Q: What does PBE+D3(BJ) give for a 2D slab of orthorhombic NbScSe2Te2 (space group Pmn2_1) (1 layer)?
A: The average nearest-neighbor distance ⟨d_NN⟩ is 2.684 Å, the separation of the outermost nuclei along the surface normal is 3.808 Å, the unit cell dimension a is 3.615 Å and the lattice parameter b is 6.467 Å.

Q: What does GGA-PBE give for the (1 0 0) facet of orthorhombic IrRhO4 (space group Cmmm) (6.4 Å film)?
A: The D(E) averaged from about 0.2 eV below to about 0.2 eV above E_F is 0.888 states/eV per atom.

Task: estimate the GGA-PBE result for the (1 0 0) facet of orthorhombic NiPdSi2 (space group Pmn2_1) (5.1 Å film).
Answer: average nearest-neighbor distance ⟨d_NN⟩ 2.302 Å, extent of the slab's atomic coordinates along the surface normal 3.433 Å and minimum nearest-neighbour distance 2.248 Å

Task: estimate the SevenNet-l3i5 (machine-learned potential) result for the (0 1 0) facet of orthorhombic ordered W0.6Mo0.4 (space group Fmmm) (6.7 Å film).
Answer: specific surface energy 2.83 J m-2

Q: What does PBE0 give for the (11-20) facet of rhombohedral AlInMgO4 (space group R3m) (6.6 Å film)?
A: The calculated minimum direct band gap is 4.077 eV.

Task: estimate the GGA-PBE result for tetragonal SnMg2SiN4 (space group I-4).
Answer: calculated band gap E_g 2.30 eV

Q: What does PET-OMat-S (machine-learned potential) give for the (100) surface of Pd2Ni5 (space group C2/m) (4.0 Å film)?
A: The specific surface energy is 2.04 J m-2.

Task: estimate the rev-vdW-DF2 result for a 2D slab of rhombohedral FeCl2 (iron dichloride) (space group R-3m) (2 layers).
Answer: workfunction 5.69 eV

Task: estimate the GGA-PBEsol result for the (10-10) facet of hexagonal ZrCsBr3 (space group P6_3/mmc) (20.7 Å film).
Answer: D(E) averaged from about 0.2 eV below to about 0.2 eV above E_F 0.504 states/eV per atom

Task: estimate the HSE result for silicon incorporated on the antimony sublattice (next to 6 Se) in a sheet of Sb2Se2Te (under -1.6% of biaxial strain in its plane, 12.5% Si) (remark: doubtful).
Answer: electron affinity 5.00 eV

Q: What does TPSS give for the (0 1 0) facet of orthorhombic ordered Sn0.5Si0.5O2 (space group Cmmm) (16.1 Å film)?
A: The ionization potential (IP) is 7.13 eV.

Q: What does HSE give for the (1 1 0) facet of B1 lead monoselenide (13.2 Å film)?
A: The calculated minimum direct band gap is 1.522 eV.
When bulk PbSe (rocksalt, Fm-3m) is measured, the smallest direct gap is 0.29 eV (300 K).